- Ge2MoCrS6, 2D sheet: DFT-PBE (remark: not the ground state) magnetic moment 0.5 μB per atom
- L12 Ni3Ga: PW91 magnetic moment 0.2 μB per atom; vs measured: Ni3Ga (Pm-3m): saturation moment per atom = 0.122 μB (doped with 1 at.% Fe; printed per Fe atom, magnetization)
- BiCrSnO5 (space group No. 12): DFT (r2SCAN) magnetic moment 0.0 μB per atom
- FeMn3Zn4 (space group No. 123), +3% biaxial strain in the (001) plane, other dimensions held: PBE+rVV10L magnetic moment 1.4 μB per atom
- tetragonal scheelite bismuth vanadate: DFT (r2SCAN) magnetic moment 0.0 μB per atom
- FeCo9 (space group Amm2), at 3 GPa: DFT-PBE magnetic moment 1.7 μB per atom
- vanadium diselenide (VSe2) (space group No. 164): PBE+D3(BJ) (remark: not the ground state; doubtful) magnetic moment 0.2 μB per atom
- EuCo2Al9 (space group No. 191): DFT-PBEsol magnetic moment 0.6 μB per atom
- SmLaCrGa6 (space group No. 216): DFT (LDA) magnetic moment 0.8 μB per atom
- Fe3Co3Zn2C2 (space group No. 99), +2% biaxial strain in the (001) plane, other dimensions held: DFT-PBEsol magnetic moment 0.5 μB per atom
- Co2Ag (space group No. 140), on the lattice of Co2Cu: DFT-PBE magnetic moment 1.0 μB per atom
- CoPd2Ni3 (space group No. 5), -1% uniaxial strain along [001]: DFT-PBEsol magnetic moment 0.7 μB per atom
- AgIrCo2 (space group P4/mmm): MS2 magnetic moment 1.3 μB per atom
- CuAlCr4S8 (space group No. 216): PBE0 magnetic moment 0.9 μB per atom
- IrRuCo2 (space group No. 123): LDA (VWN) magnetic moment 0.4 μB per atom
- NaCuCoO2 (space group No. 62): DFT (r2SCAN) magnetic moment 0.6 μB per atom
- HgMnTe2 (space group No. 47): HSE03 magnetic moment 0.0 μB per atom
- Ni3AsF12 (space group No. 229): PBE+U magnetic moment 0.3 μB per atom
- V2Rh4O9 (space group No. 55): DFT (r2SCAN) magnetic moment 0.5 μB per atom
- Fe3CoPtNi (space group No. 99): DFT-PBEsol magnetic moment 1.8 μB per atom
- CoPd3 (space group No. 194), at 4 GPa: WC magnetic moment 0.8 μB per atom; vs measured: CoPd3 (phase not stated) at ambient pressure: saturation moment per atom = 0.84 μB
- neodymium oxychloride (NdOCl) (space group No. 129): MS2 magnetic moment 1.0 μB per atom
- Rb2KNiO3 (space group No. 14): DFT (r2SCAN) magnetic moment 0.0 μB per atom
- Sr2MnSeO6 (space group No. 12): PBE+U magnetic moment 0.0 μB per atom
- Mn2AuGa (space group No. 123): DFT-PBE magnetic moment 0.0 μB per atom
- TaVS5 (space group Pm), on the lattice of TaNbS5: DFT-PBEsol magnetic moment 0.1 μB per atom
- chromium(II) bromide (CrBr2) (space group No. 12): PBE+D3(BJ) (remark: not the ground state) magnetic moment 1.3 μB per atom
- Cr2PtSe2Te4 (space group P3m1): DFT (r2SCAN) magnetic moment 0.6 μB per atom
- Gd6Pt2Ga (space group Immm): PBE+U magnetic moment 5.0 μB per atom
- MoReTe4 (space group No. 187): DFT (LDA) magnetic moment 0.1 μB per atom
- FeCoSi (space group No. 164), +2.4% biaxial strain in the (0001) plane, other dimensions held: DFT-PBE magnetic moment 1.0 μB per atom
- PdFe3 (space group No. 12): PW91 (remark: not the ground state) magnetic moment 0.0 μB per atom